Computed values

| Formula | Case | Theory | Remark | Summed infrared intensity of their stretches (before the step, field normal to the surface) [km/mol] |
|---|---|---|---|---|
| H/Ge(111) | those unreacted Ge-H bonds that were held in place (8 per cell) around the step AsH3(g) + H* → AsH2* + H2(g) (at a surface Ge atom), cell area 1.2 nm² | finite-field PBEsol | not checked against measurements; each bond is taken as a local mode | 191 |